Calculated properties

- Ag1 Cu2 (Cmcm, no. 63): HISS calculated bandgap 0.0 eV